Simulation summary

β-silicon nitride, P incorporated on the Si sublattice neighboring Ge incorporated on the Si sublattice, net spin 0 μB at charge -1 and 1 μB at charge -2, in a metastable form at charge -2 | DD-r²SCAN (remark: it has rearranged away from the named sites; one charge is never the lowest (negative U)) | E(-/2-) - E_VBM: 6.05 eV | E_CBM - E(-/2-): 0.90 eV